Simulation summary

compound; space group; functional; formation energy per atom [eV atom⁻¹]
Cs2CaH4; I4/mmm; r2SCAN+rVV10; -0.48